{"compound": "hydroxylated m-HfO2(-111) slab, 2.3 OH nm⁻² terminal and 2.3 OH nm⁻² bridging, after exchanging 3.1 OH per nm² for Cl", "system": "one impact of a neutral 50 eV Ar atom, incidence along the normal, b = 1.87 Å to O at the top and b = 0.10 Å to Hf at depth 1.0 Å below the top, aimed 0.1 Å from the highest Hf atom, slab at 0 K, when the force on the projectile is greatest", "method": "PBEsol on r²SCAN geometries", "remark": "not checked against measurements; the pseudopotentials make the closest collision's repulsion too high; one trajectory, not a mean", "E_pot relative to the resting slab plus the isolated projectile [eV]": 39.40}
{"compound": "the reaction Ru(cyclo[CCHCHCHCH])(CH3)(CO)2* → Ru(CH3)(CO)2* + cyclo[CCHCHCHCH]* on Ru(0001)", "method": "harmonic transition-state theory on optB88-vdW//rev-vdW-DF2", "remark": "the same calculation in rev-vdW-DF2 missed its lab check on barriers; a ligand is bound by another atom than usual; an adsorbate's ring lies on the surface, and has nearly left its metal", "log10 kf(200 °C) in s⁻¹": 2.6, "log10 kf(300 °C) in s⁻¹": 4.4, "log10 kf(400 °C) in s⁻¹": 5.7}
{"compound": "Si3H8* dissociation into SiH3SiH2SiH2* and H* on Si-terminated NiSi2(111) with 15.6 preadsorbed Ni atoms per nm²", "system": "periodic surface cell of 1.15 square nanometres", "method": "optB88-vdW//rev-vdW-DF2", "remark": "the same calculation in rev-vdW-DF2 missed its lab check on clean surfaces' barriers; it binds differently on the clean surface", "ETS(covered) − ETS(clean), both relative to the gas phase [eV]": -2.80}
{"compound": "(110) surface of molybdenum, initially bare, with 10.7 hydrogen atoms added per square nanometer", "system": "recoil ejection of H from the surface, topmost H, bonded to 3 Mo atoms of the slab, initial velocity along the outward normal, 0.84 nm² supercell, T = 0 K", "method": "RPBE on r²SCAN geometries", "remark": "the same calculation in r2SCAN missed its lab check on differences between elements' cohesive energies", "rigid dissociation energy for loss of neutral H (no atoms relaxed) [eV]": 2.91}